formula, space group, case, theory, remark, out-of-plane strain ε_⊥ for the (001) orientation [%]
lanthanum aluminum germanide LaAlGe, I41md, (001) in-plane biaxial strain of +1.2%, DFT (PBEsol), -, -0.722
alpha-Pt2Si, -, (001) in-plane biaxial strain of -0.5%, DFT (PBEsol), -, 0.590
AlB2N3, I-4m2, (001) in-plane biaxial strain of +1.6%, DFT (PBEsol), -, -0.932
CsBr2F, P4/mmm, (001) in-plane biaxial strain of +2%, r2SCAN meta-GGA, -, -0.303
zinc-blende ZnS, -, (001) in-plane biaxial strain of -2%, DFT (PBEsol), doubtful, 2.415
GeSi3, P-4m2, (001) in-plane biaxial strain of -1.6%, r2SCAN meta-GGA, -, 1.156
ZnTe, F-43m, -1% biaxial strain in the (001) plane, DFT (PBEsol), doubtful, 1.154
L10 AuCu, P4/mmm, +1.5% biaxial strain in the (001) plane, DFT (PBEsol), -, -2.495
rutile SnO2, P42/mnm, (001) in-plane biaxial strain of +0.75%, DFT (PBEsol), -, -0.516
D022 Al3V, -, (001) in-plane biaxial strain of +2%, r2SCAN meta-GGA, -, -0.749
Ge2SiC, P-4m2, (001) in-plane biaxial strain of +3%, r2SCAN meta-GGA, -, -1.856
magnesium zinc telluride MgZnTe2, P-4m2, (001) in-plane biaxial strain of +0.5%, DFT (PBEsol), -, -0.604
hafnium germanide Hf2Ge, I4/mcm, (001) in-plane biaxial strain of +1.5%, DFT (PBEsol), -, -0.926
Mg2ZnO3, I4/mmm, +0.75% biaxial strain in the (001) plane, DFT (PBEsol), -, -0.586
rutile GeO2, P42/mnm, -1.5% biaxial strain in the (001) plane, DFT (PBEsol), -, 1.001
LiBSiO4, I-4, (001) in-plane biaxial strain of +1.6%, DFT (PBEsol), -, -1.360
γ-TiCu, P4/nmm, +1% biaxial strain in the (001) plane, DFT (PBEsol), -, -1.094
scandium aluminum nitride ScAlN2, P4/nmm, (001) in-plane biaxial strain of +0.8%, r2SCAN meta-GGA, -, -0.515
K2PtBr4, P4/mmm, -1% biaxial strain in the (001) plane, r2SCAN meta-GGA, -, 0.640
InAl2P2As, I-4m2, +3% biaxial strain in the (001) plane, DFT (PBEsol), -, -3.317